First-principles data

Crystal, Space group, Case, Functional, Calculated band gap [eV]
UHg2, P6/mmm, "+3.6% biaxial strain in the (0001) plane, other dimensions held", DFT-r2SCAN, 0.00
Fe2TaAl5Ti, "Cm, no. 8", -, DFT-r2SCAN, 0.00
RhMn, "Pm-3m, no. 221", -, optB88-vdW, 0.00
PbTaCa2O6, "R3, no. 146", -, DFT-HSE06, 0.00
ZrNb2WSe8, Pmm2, -, rVV10, 0.00
CdCaBaSb2, "Cmc21, no. 36", +2% [100] uniaxial strain, DFT-HSE06, 0.62
C3H5N3O4, "Cc, no. 9", at 1.5 GPa, DD-r2SCANH, 6.94
Mo2InKO8, "P-3m1, no. 164", same cell size and shape as RbInMo2O8, MS2, 4.50